DFT results

Task: estimate the optB88-vdW//rev-vdW-DF2 result for *MoF5 + *B → *MoF4 + *BF on Mo(110) (remark: the same calculation in rev-vdW-DF2 missed its lab check; a lower path, on which other bonds change too, may exist).
Answer: activation energy relative to the separately adsorbed reactants 1.15 eV

Q: What does RPBE//rev-vdW-DF2 give for *CH2CHC(O)CHCCHC + *O → *CHCHC(O)CHCCHC + *OH on Ru(0001)?
A: The activation energy relative to the separately adsorbed reactants is 1.64 eV.